Simulation summary

MgNSr (space group Cmcm) by r2SCAN => net magnetic moment 0.00 μB/atom
Be3Se4Zn (space group R3m) by HSE06 => net magnetic moment 0.00 μB/atom
HfPt3 (space group Pmmn) by r2SCAN => net magnetic moment 0.00 μB/atom
MnPV (space group Pnma) by r2SCAN => net magnetic moment 0.00 μB/atom
A15 GeNb3 (space group Pm-3n) by r2SCAN (remark: the magnetic order is undecided) => net magnetic moment 0.12 μB/atom
HfTa2Te6 (space group C2/m) by r2SCAN+rVV10 => net magnetic moment 0.00 μB/atom
MgO3Si orthopyroxene by r2SCAN => net magnetic moment 0.00 μB/atom
F6Ni3O6Sb4 (space group I-43m) by r2SCAN+U => net magnetic moment 0.00 μB/atom